Calculated properties

- BaAl₂Si₂ (space group Cmcm), r²SCAN geometry, a < c < b setting: r²SCAN + SOC + Boltzmann transport with a constant mean free path (remark: the same calculation in r2SCAN missed its lab check) ordinary RH (B ∥ a, B → 0, 295 K) 0.148 ×10⁻¹⁰ m³/C, low-field ordinary Hall constant at 295 K for a field applied along the b direction (positive if hole-like) -30.2 ×10⁻¹⁰ m³/C, ordinary Hall coefficient R0 in the low-field limit (T = 295 K, H ∥ c, negative for electrons) -6.41 ×10⁻¹⁰ m³/C, ordinary RH at 295 K (low-field limit, directional average, negative if electron-like) -12.2 ×10⁻¹⁰ m³/C
- Al₂NiSc (space group Cmcm), r²SCAN geometry, a < c < b setting: r²SCAN + Boltzmann transport with a constant mean free path (remark: this method missed its lab check; a component's sign depends on the scattering that is assumed; so anisotropic that a polycrystal's value can lie far from the mean) ordinary RH (B ∥ a, B → 0, 295 K) 1.35 ×10⁻¹⁰ m³/C, low-field ordinary Hall constant at 295 K for a field applied along the b direction (positive if hole-like) 3.93 ×10⁻¹⁰ m³/C, ordinary Hall coefficient R0 in the low-field limit (T = 295 K, H ∥ c, negative for electrons) 1.52 ×10⁻¹⁰ m³/C, ordinary RH at 295 K (low-field limit, directional average, negative if electron-like) 2.27 ×10⁻¹⁰ m³/C
- NaTl-type LiIn, r²SCAN geometry: r²SCAN + Boltzmann transport with a constant mean free path (remark: this method missed its lab check; the lattice has imaginary phonons at 295 K in one or more functionals; the mean Hall coefficient's sign depends on the scattering that is assumed; the bands' parts of the mean Hall coefficient nearly cancel, so unequal scattering could change even its sign) 295 K ordinary Hall coeff. (low field, − for electrons, + for holes) -1.30 ×10⁻¹⁰ m³/C
- MgRuSn₄ (space group I4/mcm), r²SCAN geometry: LAK + Boltzmann transport with a constant mean free path (remark: the same calculation in r2SCAN missed its lab check; the mean Hall coefficient's sign depends on the scattering that is assumed; so anisotropic that a polycrystal's value can lie far from the mean) ordinary RH (B ∥ a, B → 0, 295 K) -18.8 ×10⁻¹⁰ m³/C, ordinary Hall coefficient R0 in the low-field limit (T = 295 K, H ∥ c, negative for electrons) -22.5 ×10⁻¹⁰ m³/C, ordinary RH at 295 K (low-field limit, directional average, negative if electron-like) -20.0 ×10⁻¹⁰ m³/C
- SrNi2P4 (space group Fddd), r2SCAN structure, axes a < b < c: LAK + Boltzmann transport with a constant relaxation time (remark: the same calculation in r2SCAN missed its lab check on Hall coefficients for a constant mean free path) ordinary RH (B ∥ a, B → 0, 295 K) 0.652 ×10⁻¹⁰ m³/C, low-field ordinary Hall constant at 295 K for a field applied along the b direction (positive if hole-like) -6.60 ×10⁻¹⁰ m³/C, ordinary Hall coefficient R0 in the low-field limit (T = 295 K, H ∥ c, negative for electrons) 5.03 ×10⁻¹⁰ m³/C, ordinary RH at 295 K (low-field limit, directional average, negative if electron-like) -0.306 ×10⁻¹⁰ m³/C
- L10 PdCd, r²SCAN geometry: LAK + Boltzmann transport with a constant relaxation time (remark: the same calculation in r2SCAN missed its lab check on Hall coefficients for a constant mean free path; the mean Hall coefficient's sign depends on the scattering that is assumed) ordinary RH (B ∥ a, B → 0, 295 K) -0.506 ×10⁻¹⁰ m³/C, ordinary Hall coefficient R0 in the low-field limit (T = 295 K, H ∥ c, negative for electrons) 0.783 ×10⁻¹⁰ m³/C, ordinary RH at 295 K (low-field limit, directional average, negative if electron-like) -0.076 ×10⁻¹⁰ m³/C
- La6Ge3I5 (space group C2/m), r2SCAN structure, axes b < c < a: LAK + Boltzmann transport with a constant mean free path (remark: the same calculation in r2SCAN missed its lab check; without dispersion, so weakly bound layers or chains may lie too far apart; so anisotropic that a polycrystal's value can lie far from the mean) ordinary RH at 295 K (low-field limit, directional average, negative if electron-like) -25.7 ×10⁻¹⁰ m³/C
- Al₈Mo₃ (space group C2/m), at the r2SCAN equilibrium geometry, lattice constants ordered b < a < c: PBEsol + Boltzmann transport with a constant mean free path (remark: the same calculation in r2SCAN missed its lab check; its Fermi surface is small, so slight doping could change this greatly; it has a gap, or nearly one, in some functional, so may be no metal; a component's sign depends on the scattering that is assumed) ordinary RH at 295 K (low-field limit, directional average, negative if electron-like) -68.2 ×10⁻¹⁰ m³/C
- MgPt₅As (space group P4/mmm), r²SCAN geometry: r²SCAN + Boltzmann transport with a constant mean free path (remark: this method missed its lab check) ordinary RH (B ∥ a, B → 0, 295 K) 5.21 ×10⁻¹⁰ m³/C, ordinary Hall coefficient R0 in the low-field limit (T = 295 K, H ∥ c, negative for electrons) 2.46 ×10⁻¹⁰ m³/C, ordinary RH at 295 K (low-field limit, directional average, negative if electron-like) 4.29 ×10⁻¹⁰ m³/C
- Lu6MoSb2 (space group P-62m), r2SCAN structure: r²SCAN + Boltzmann transport with a constant mean free path (remark: this method missed its lab check; without dispersion, so weakly bound layers or chains may lie too far apart; a component's sign depends on the scattering that is assumed; the bands' parts of the mean Hall coefficient nearly cancel, so unequal scattering could change even its sign; so anisotropic that a polycrystal's value can lie far from the mean) ordinary RH (B ∥ a, B → 0, 295 K) -59.7 ×10⁻¹⁰ m³/C, ordinary Hall coefficient R0 in the low-field limit (T = 295 K, H ∥ c, negative for electrons) 34.2 ×10⁻¹⁰ m³/C, ordinary RH at 295 K (low-field limit, directional average, negative if electron-like) -28.4 ×10⁻¹⁰ m³/C
- LaPt (space group Cmcm), r²SCAN geometry, a < c < b setting: HSE06 + Boltzmann transport with a constant relaxation time (remark: the same calculation in r2SCAN missed its lab check on Hall coefficients for a constant mean free path) ordinary RH (B ∥ a, B → 0, 295 K) -0.587 ×10⁻¹⁰ m³/C, low-field ordinary Hall constant at 295 K for a field applied along the b direction (positive if hole-like) -0.793 ×10⁻¹⁰ m³/C, ordinary Hall coefficient R0 in the low-field limit (T = 295 K, H ∥ c, negative for electrons) -0.371 ×10⁻¹⁰ m³/C, ordinary RH at 295 K (low-field limit, directional average, negative if electron-like) -0.584 ×10⁻¹⁰ m³/C
- LuOs₂Si₂ (space group I4/mmm), r²SCAN geometry: r²SCAN + Boltzmann transport with a constant relaxation time (remark: this method missed its lab check on Hall coefficients for a constant mean free path) ordinary RH (B ∥ a, B → 0, 295 K) 1.77 ×10⁻¹⁰ m³/C, ordinary Hall coefficient R0 in the low-field limit (T = 295 K, H ∥ c, negative for electrons) 3.10 ×10⁻¹⁰ m³/C, ordinary RH at 295 K (low-field limit, directional average, negative if electron-like) 2.21 ×10⁻¹⁰ m³/C
- LaAu₂Si₂ (space group I4/mmm), r²SCAN geometry: r²SCAN + SOC + Boltzmann transport with a constant mean free path (remark: the same calculation in r2SCAN missed its lab check) ordinary RH (B ∥ a, B → 0, 295 K) 4.28 ×10⁻¹⁰ m³/C, ordinary Hall coefficient R0 in the low-field limit (T = 295 K, H ∥ c, negative for electrons) 2.07 ×10⁻¹⁰ m³/C, ordinary RH at 295 K (low-field limit, directional average, negative if electron-like) 3.55 ×10⁻¹⁰ m³/C
- shandite-type Ni₃Sn₂S₂, r²SCAN geometry: r²SCAN + Boltzmann transport with a constant relaxation time (remark: this method missed its lab check on Hall coefficients for a constant mean free path) ordinary RH (B ∥ a, B → 0, 295 K) -9.31 ×10⁻¹⁰ m³/C, ordinary Hall coefficient R0 in the low-field limit (T = 295 K, H ∥ c, negative for electrons) -13.0 ×10⁻¹⁰ m³/C, ordinary RH at 295 K (low-field limit, directional average, negative if electron-like) -10.5 ×10⁻¹⁰ m³/C
- CaRh₂P₂ (space group I4/mmm), r²SCAN geometry: r²SCAN + SOC + Boltzmann transport with a constant relaxation time (remark: the same calculation in r2SCAN missed its lab check on Hall coefficients for a constant mean free path; so anisotropic that a polycrystal's value can lie far from the mean) ordinary RH (B ∥ a, B → 0, 295 K) -1.24 ×10⁻¹⁰ m³/C, ordinary Hall coefficient R0 in the low-field limit (T = 295 K, H ∥ c, negative for electrons) 1.21 ×10⁻¹⁰ m³/C, ordinary RH at 295 K (low-field limit, directional average, negative if electron-like) -0.425 ×10⁻¹⁰ m³/C
- Zr₅Sb₃S (space group P6₃/mcm), r²SCAN geometry: r²SCAN + SOC + Boltzmann transport with a constant relaxation time (remark: the same calculation in r2SCAN missed its lab check on Hall coefficients for a constant mean free path; a component's sign depends on the scattering that is assumed; so anisotropic that a polycrystal's value can lie far from the mean) ordinary RH (B ∥ a, B → 0, 295 K) 0.055 ×10⁻¹⁰ m³/C, ordinary Hall coefficient R0 in the low-field limit (T = 295 K, H ∥ c, negative for electrons) 4.29 ×10⁻¹⁰ m³/C, ordinary RH at 295 K (low-field limit, directional average, negative if electron-like) 1.47 ×10⁻¹⁰ m³/C